DFT results

Crystal	Symmetry	Theory	Remark	Theoretical energy gap [eV]	experimental value
Hf4V3Mn5	Amm2	DFT (r2SCAN)	-	0.00	-
CaZrTiIr2	I-4m2	DFT (r2SCAN)	-	0.00	-
SrCr2O4	P21/m	hybrid DFT (HSE06)	-	4.02	-
SrV2SiO8	P-3	hybrid DFT (HSE06)	-	4.72	-
Rb4PaNp3Te8	R-3m	r²SCAN+rVV10	-	0.00	-
Sr2NpMoO6	P21/c	hybrid DFT (HSE06)	-	1.49	-
Ba2PdUO6	C2/m	DFT (r2SCAN)	-	1.38	-
Y6C3TeS2	C2/m	hybrid DFT (HSE06)	-	0.16	-
Fr2LiMnO4	Cmc21	hybrid DFT (HSE06)	-	3.61	-
Rb3CeTb3Se8	R-3m	hybrid DFT (HSE06)	4f levels left out	1.96	-
MnAu6Zn2	C2/c	DFT (r2SCAN)	-	0.00	-
KCuZnS2	Cmme	hybrid DFT (HSE06)	-	3.33	-
RbPmMgBr6	P-31c	hybrid DFT (HSE06)	4f levels left out	5.39	-
RbPdP	C2/m	r²SCAN+rVV10	-	0.00	-
Ca4GeSe5	I4	r²SCAN+rVV10	-	2.38	-
Ti6CTe	R-3m	DFT (r2SCAN)	-	0.00	-
Pd5Si2	C2/c	DFT (r2SCAN)	-	0.00	-
Ra2CuPoO6	I4/mmm	hybrid DFT (HSE06)	-	0.87	-
RbPdRhF6	Imma	hybrid DFT (HSE06)	-	3.13	-
Cs2ZrAs2O6	P-3m1	hybrid DFT (HSE06)	-	4.38	-
In3CrF6	Fm-3m	r²SCAN+U	-	2.00	-
KCeNiS3	Cmcm	DFT (r2SCAN)	-	0.20	-
Li4Sc3InS8	R-3m	hybrid DFT (HSE06)	-	2.31	-
V2O5	C2/m	GW (G₀W₀@r²SCAN)	-	3.32	V2O5 (Pmmn): band gap 2.1 eV
Cu3V4S8	Cm	hybrid DFT (HSE06)	-	0.68	-
C26H8F2N4S4	P-1	hybrid DFT (HSE06)	-	0.78	-
Fr4RbBr5	Immm	hybrid DFT (HSE06)	-	5.06	-
Mg7Ag2Ga	P3m1	DFT (r2SCAN)	-	0.00	-
NaZnCrCl6	P-31c	hybrid DFT (HSE06)	-	4.11	-
Cs2MgGeTe4	I-42m	hybrid DFT (HSE06)	-	1.63	-
CsTl2SF	P21/m	hybrid DFT (HSE06)	-	1.52	-
Eu3Zn2Sb3O14	R-3m	hybrid DFT (HSE06)	-	3.07	-